{"compound": "triclinic La3SiI5", "space_group": "P-1", "method": "PBEsol+D3", "calculated smallest direct gap [eV]": 0.400}
{"compound": "tetragonal SnSi11", "space_group": "P-4m2", "system": "neutral V_{Si} defect (site 5 of 6), Sn-rich limit, 24-atom supercell", "method": "PET-OMat-S (machine-learned potential)", "defect formation energy [eV]": 3.24}
{"compound": "tetragonal ordered ZnSe0.2Te0.8", "space_group": "I-4", "method": "Stillinger-Weber (force field)", "lowest optical phonon at the zone centre (negative if imaginary) [cm⁻¹]": 82.47}
{"compound": "orthorhombic HfSiO4", "space_group": "Cmmm", "system": "(010)-oriented surface, slab thickness = 16.4 Å", "method": "PBEsol", "ionization potential [eV]": 7.02}
{"compound": "CdZnS2", "space_group": "P3m1", "system": "(11-20) surface, 7.9 Å film", "method": "PBEsol", "electron affinity [eV]": 3.98}
{"compound": "C15b MgCu4Sn", "method": "PBE+D3(BJ)", "density of states within about 0.4 eV of the Fermi level [states/eV per atom]": 0.168}
{"compound": "Zn4S3Se", "space_group": "Pmm2", "method": "r2SCAN", "energy of formation [eV per atom]": -0.94}
{"compound": "hexagonal ordered W0.5Mo0.5C", "space_group": "P-6m2", "system": "(11-20)-oriented surface, slab thickness = 4.3 Å", "method": "PET-MAD-S 1.6 (machine-learned potential)", "surface energy [J/m²]": 3.77}
{"compound": "tetragonal Sr2CuO4", "space_group": "I4/mmm", "system": "N_{O} defect (next to 1 Cu), 1 in every 20 substituted", "method": "MACE-MPA-0 (machine-learned potential)", "substitution energy [eV]": 4.24}
{"compound": "Cs2TeI6", "space_group": "Fm-3m", "system": "(111) surface, 6.7 Å film", "method": "HSE06@PBE", "calculated smallest direct gap [eV]": 2.414}
{"compound": "tetragonal ZrTiCoSi2", "space_group": "I-4m2", "system": "neutral Si_{Ti} defect, 25-atom supercell, referenced to the pure elements", "method": "SevenNet-0 (machine-learned potential)", "defect formation energy [eV]": 1.17}
{"compound": "monoclinic AgAlCl4", "space_group": "C2/m", "system": "two-dimensional structure, layer count 4", "method": "PBE+D3(BJ)", "mean distance to the nearest neighbour [Å]": 2.390, "height between the outermost atoms [Å]": 19.77, "mean spacing of the layers [Å]": 5.670}
{"compound": "trigonal GaAs", "space_group": "P3m1", "system": "Ge_{Ga} defect, 1 in every 18 substituted", "method": "PBEsol", "remark": "doubtful", "substitution energy [eV]": 1.04}
{"compound": "Fe2AsCl", "system": "Te substituting for Cl in a sheet, 25% Te", "method": "PBEsol", "remark": "doubtful", "work function [eV]": 5.07}
{"compound": "C40 NbSi2", "space_group": "P6222", "system": "(0001) surface, 10.9 Å film", "method": "PET-MAD-S 1.6 (machine-learned potential)", "surface energy [J/m²]": 2.25}
{"compound": "monoclinic NbW2Mo2", "space_group": "Cm", "method": "SevenNet-l3i5 (machine-learned potential)", "remark": "without LO-TO splitting", "top optical phonon [cm⁻¹]": 210}
{"compound": "6H-ZnS", "system": "(10-10)-oriented surface, slab thickness = 11.1 Å", "method": "PBE", "calculated band gap [eV]": 0.95, "measured": "bulk ZnS (6H, P63mc): band gap 3.84 eV"}
{"compound": "Ni4AuCuSn2", "space_group": "R-3m", "system": "Al substituting for Sn, 1 in 8", "method": "r2SCAN", "substitution energy [eV]": -0.94}
{"compound": "monoclinic RuNiSi2", "space_group": "P21", "method": "PET-OMat-S (machine-learned potential)", "volume [Å³ per atom]": 12.3}
{"compound": "trigonal ordered In0.5Ga1.5BP3", "space_group": "P3m1", "system": "neutral V_{P} defect (site 5 of 6), 36-atom supercell, referenced to the pure elements", "method": "r2SCAN", "remark": "doubtful: it includes the strain energy of another functional's geometry", "defect formation energy [eV]": 2.86}
{"compound": "Cd5HgS3Te2Se", "space_group": "Pm", "method": "Stillinger-Weber (force field)", "transverse speed of sound in a polycrystal [km/s]": 2.165, "elastic Debye temperature [K]": 236.2}
{"compound": "monoclinic Se3S5", "space_group": "Cm", "method": "rev-vdW-DF2", "remark": "doubtful: the cell and its end members may not have kept one structure", "energy of mixing from Se and S in the Pbam structure [meV/atom]": 24.20}
{"compound": "C40 MoSi2", "method": "HSE06", "calculated smallest direct gap [eV]": 1.117}
{"compound": "CdHgS2", "system": "(11-20) film, about 8 Å thick ({110} on the underlying cubic axes), with Te for the outermost S", "method": "LAK", "calculated band gap [eV]": 1.05}
{"compound": "orthorhombic CoNiAl2", "space_group": "Pmm2", "method": "PBE", "lattice constant a [Å]": 2.694, "lattice constant b [Å]": 3.660, "lattice constant c [Å]": 5.054, "density [g/cm³]": 5.718, "mean distance to the nearest neighbour [Å]": 2.458, "shortest distance between two atoms [Å]": 2.450}
{"compound": "monoclinic ordered Hf0.5Ti0.5O2", "space_group": "P21", "system": "neutral V_{Hf} defect, supercell size: 24 atoms", "method": "PBE", "net spin moment of the cell [μB]": 4.001, "largest spin moment on one atom [μB]": 0.685}
{"compound": "rhombohedral Bi2Te2S", "space_group": "R-3m", "system": "two-dimensional structure, 1-layer-thick film", "method": "HSE06@PBE", "ionization potential [eV]": 5.74}
{"compound": "trigonal ZnSiP2", "space_group": "P3m1", "system": "(11-20)-oriented surface, slab thickness = 5.6 Å", "method": "PBEsol", "remark": "doubtful", "density of states within about 0.2 eV of the Fermi level [states/eV per atom]": 0.293}
{"compound": "rock-salt ZrC", "space_group": "Fm-3m", "system": "N substituting for C, 1 in 16", "method": "rVV10", "remark": "doubtful: it includes the strain energy of another functional's geometry", "substitution energy [eV]": -2.25}
{"compound": "rhombohedral In", "space_group": "R-3m", "system": "(0001)-oriented surface, slab thickness = 9.8 Å", "method": "WC", "density of states within about 0.2 eV of the Fermi level [states/eV per atom]": 0.516}
{"compound": "orthorhombic Co2Pd", "space_group": "Immm", "method": "PBEsol", "lattice constant a [Å]": 2.588, "lattice constant b [Å]": 3.494, "lattice constant c [Å]": 7.917}
{"compound": "Ni", "system": "(001)-oriented surface, slab thickness = 10.4 Å", "method": "PBEsol", "mean distance to the nearest neighbour [Å]": 2.419, "distance between the film's outermost nuclei [Å]": 8.547, "shortest distance between two atoms [Å]": 2.403}